First-principles data

At the DFT-LDA level, lead tin fluoride (Pb3SnF10) (Pmmm, no. 47) shows an electron effective mass m* of 1.42 m_0. According to DFT-LDA, S (P3221) (at 1.5 GPa) has an electron effective mass m* of 0.83 m_0. At the PBE+D3 level, tin zinc oxide (SnZnO2) (P4mm, no. 99) shows an electron effective mass m* of 0.31 m_0. At the GGA-PBE level, Ta2NbVO10 (Pm) (remark: doubtful) shows an electron effective mass m* of 1.98 m_0. At the r2SCAN meta-GGA level, ordered CdS0.6Se0.4 (Cm, no. 8) ((001)-plane biaxial strain: +3%, cell clamped out of plane) shows an electron effective mass m* of 0.12 m_0. According to PBE+D3, Al3PAs2 (Imm2) (-1.5% uniaxial strain along [010], other dimensions held) (remark: doubtful) has an electron effective mass m* of 0.32 m_0. At the r2SCAN meta-GGA level, AlGa2As2Sb (Cm, no. 8) shows an electron effective mass m* of 0.06 m_0. According to revPBE, ScAlO3 (R3c) (remark: doubtful) has an electron effective mass m* of 2.80 m_0. At the DFT-LDA level, potassium magnesium yttrium nitride (KMgYN2) (P-4m2, no. 115) (at 2 GPa) shows an electron effective mass m* of 0.33 m_0. At the r2SCAN meta-GGA level, lanthanum lutetium aluminum oxide (LaLuAl2O6) (I-42m, no. 121) shows an electron effective mass m* of 0.73 m_0. At the r2SCAN meta-GGA level, ordered Ge0.5Si0.5O2 (P21/c, no. 14) shows an electron effective mass m* of 0.31 m_0. According to GLLB-SC, indium gallium nitride (InGa2N3) (Cm, no. 8) has an electron effective mass m* of 0.12 m_0. According to GLLB-SC, indium aluminum nitride (InAl2N3) (Cmc21, no. 36) ((001)-plane biaxial strain: +2%, cell clamped out of plane) has an electron effective mass m* of 0.27 m_0. At the optB88-vdW level, ordered Hf0.5Zr0.5O2 (I41/a, no. 88) (under uniaxial strain of +1.5% in the [001] direction, other dimensions fixed) shows an electron effective mass m* of 0.89 m_0. At the optB88-vdW level, WSeTe (P63mc, no. 186) (+2% [11-20] uniaxial strain) (remark: doubtful) shows an electron effective mass m* of 0.56 m_0. According to GGA-PBEsol, ordered Mg0.5Zn0.5Se (Cm, no. 8) ((100)-plane biaxial strain: +1.6%, cell clamped out of plane) has an electron effective mass m* of 0.14 m_0.